{"formula": "Sr3Ag", "sg": "Pm-3m", "xc": "DFT-PBEsol", "calculated band gap [eV]": 0.00}